Computed values

MACE-MPA-0 (machine-learned potential) gives Sc3SiSe2 (C2/c) an atomic volume of 21 Å³/atom. OFR2 predicts that Ca2HfZr3Ir4 (C222) (remark: doubtful: it includes the strain energy of another functional's geometry) has an E_f of -0.7 eV/atom.